Calculated properties

Within r2SCAN+rVV10, Re_5 cluster on monolayer WS₂ (most favorable stacked or standing-up configuration) is found to have a shortest Re-Re distance within the cluster of 2.24 Å, a shortest distance to a surface S atom of 2.25 Å, a net Bader charge on the cluster of 1.37 e, a net Hirshfeld spin moment on the cluster of 0.7 μB and an adhesion energy against the free cluster frozen in this shape (positive if bound) of 6.03 eV.
Within r2SCAN+rVV10, Re6 cluster on freestanding monolayer MoS₂ with one in 16 top S atoms missing (most stable horizontal arrangement) (remark: the flat form isn't level) is found to have a shortest Re-Re distance within the cluster of 2.34 Å, a shortest distance to a surface S atom of 2.34 Å, a net Bader charge on the cluster of 1.41 e, a net Hirshfeld spin moment on the cluster of 1.5 μB and an adhesion energy against the free cluster frozen in this shape (positive if bound) of 9.33 eV.